First-principles data

non-crystalline InGaZnO$_{4}$, H atom (neighbours Ga at 1.61 Å (which has 3 O), Zn at 2.16 Å (4 O), In at 2.26 Å (5 O); nearest O at 2.42 and 2.67 Å) at an O vacancy holding one H (charge 0; as H on metal; the missing O was bonded to 1 In, 2 Ga and 1 Zn; nearest metals Ga at 1.8 Å, Zn at 2.1 Å, In at 2.3 Å, Ga at 2.4 Å and In at 3.3 Å) by DFT-r2SCAN (remark: a learned potential made the glass; it may ionize in a larger cell; this form is never the stable one in HSE06) → local s spin magnetization inside the PAW sphere 0.002 electrons
amorphous indium gallium zinc oxide with an atomic ratio of In:Ga:Zn = 1:3:6, In atom (neighbours O at 2.05, 2.07, 2.16 and 2.18 Å; nearest metal Zn at 3.04 Å; 3.99 Å from the defect) at an O vacancy holding one H (charge 0; as H on metal; the missing O was bonded to 2 Ga and 2 Zn; nearest metals Ga at 1.8 Å, Ga at 2.1 Å, Zn at 2.5 Å, Zn at 2.9 Å and Zn at 2.9 Å) by DFT-r2SCAN (remark: a learned potential made the glass; this form is never the stable one in HSE06) → local s spin magnetization inside the PAW sphere 0.015 electrons, n$_{p}$↑ − n$_{p}$↓ within the atomic PAW sphere 0.020 electrons, d component of the site-projected spin magnetisation (PAW sphere) 0.012 electrons
Ga-Zn-O in the amorphous phase (Ga:Zn at. ratio 1:1), O atom (neighbours Ga at 1.91 Å (which has 4 O), Ga at 1.94 Å (4 O), Zn at 2.03 Å (4 O), Zn at 2.19 Å (3 O); 3.31 Å from the defect) at an O vacancy holding one H (charge 0; as H on metal; the missing O was bonded to 1 Ga and 3 Zn; nearest metals Zn at 1.7 Å, Zn at 2.0 Å, Ga at 2.2 Å, Zn at 2.7 Å and Zn at 3.0 Å) by LAK on r2SCAN geometries (remark: a learned potential made the glass; it may ionize in a larger cell; this form is never the stable one in HSE06) → local s spin magnetization inside the PAW sphere 0.006 electrons, n$_{p}$↑ − n$_{p}$↓ within the atomic PAW sphere 0.037 electrons
non-crystalline Ga$_{2}$O$_{3}$, Ga atom (neighbours O at 1.86, 1.89 and 1.92 Å; nearest metal Ga at 2.82 Å; 3.09 Å from the defect) with the most spin in its sphere at an O vacancy holding one H (charge 0; as H on metal; the missing O was bonded to 3 Ga; nearest metals Ga at 1.8 Å, Ga at 2.3 Å, Ga at 2.8 Å, Ga at 3.1 Å and Ga at 3.6 Å) by LAK on r2SCAN geometries (remark: a learned potential made the glass; this form is never the stable one in HSE06) → local s spin magnetization inside the PAW sphere 0.193 electrons, n$_{p}$↑ − n$_{p}$↓ within the atomic PAW sphere 0.114 electrons, d component of the site-projected spin magnetisation (PAW sphere) 0.003 electrons
amorphous In-Ga oxide (In:Ga = 1:2), O atom (neighbours Ga at 1.87 Å (which has 4 O), Ga at 1.92 Å (4 O), In at 2.13 Å (4 O); 4.08 Å from the defect) at an O vacancy holding one H (charge 0; as H on metal; the missing O was bonded to 4 In; nearest metals In at 2.0 Å, In at 2.3 Å, In at 2.4 Å, Ga at 3.4 Å and Ga at 3.6 Å) by DFT-r2SCAN (remark: a learned potential made the glass; it may ionize in a larger cell; this form is never the stable one in HSE06) → local s spin magnetization inside the PAW sphere 0.014 electrons, n$_{p}$↑ − n$_{p}$↓ within the atomic PAW sphere 0.023 electrons
Ga-Zn-O in the amorphous phase (Ga:Zn at. ratio 1:2), O atom (neighbours Zn at 1.93 Å (which has 4 O), Zn at 1.98 Å (4 O), Zn at 2.00 Å (4 O), Zn at 2.02 Å (4 O); 3.18 Å from the defect) at an O vacancy (charge +1; the missing O was bonded to 1 Ga and 2 Zn; nearest metals Ga at 1.6 Å, Zn at 1.9 Å, Zn at 2.1 Å, Ga at 2.9 Å and Zn at 3.4 Å) by DFT-r2SCAN (remark: a learned potential made the glass; this form is never the stable one in HSE06) → local s spin magnetization inside the PAW sphere 0.003 electrons, n$_{p}$↑ − n$_{p}$↓ within the atomic PAW sphere 0.046 electrons
amorphous In-Ga-Zn oxide (In:Ga:Zn = 1:2:1), O atom (neighbours Ga at 1.86 Å (which has 4 O), Ga at 1.92 Å (3 O), Ga at 1.93 Å (4 O); 2.87 Å from the defect) at an O vacancy holding one H (charge 0; as H on metal; the missing O was bonded to 1 In and 2 Ga; nearest metals Ga at 1.8 Å, Ga at 2.3 Å, Ga at 3.1 Å, In at 3.4 Å and Ga at 3.5 Å) by HSE06 on r2SCAN geometries (remark: a learned potential made the glass; this form is never the stable one in HSE06) → local s spin magnetization inside the PAW sphere 0.008 electrons, n$_{p}$↑ − n$_{p}$↓ within the atomic PAW sphere 0.047 electrons
amorphous indium gallium zinc oxide with an atomic ratio of In:Ga:Zn = 3:2:1, In atom (neighbours O at 2.03, 2.04, 2.17, 2.22, 2.33 and 2.48 Å; nearest metal In at 3.07 Å; 4.85 Å from the defect) at an O vacancy holding one H (charge 0; as H on metal; the missing O was bonded to 2 In, 1 Ga and 1 Zn; nearest metals Zn at 1.9 Å, Ga at 2.0 Å, In at 2.5 Å, In at 3.0 Å and In at 3.6 Å) by LAK on r2SCAN geometries (remark: a learned potential made the glass; it may ionize in a larger cell; this form is never the stable one in HSE06) → local s spin magnetization inside the PAW sphere 0.006 electrons, n$_{p}$↑ − n$_{p}$↓ within the atomic PAW sphere 0.001 electrons, d component of the site-projected spin magnetisation (PAW sphere) 0.000 electrons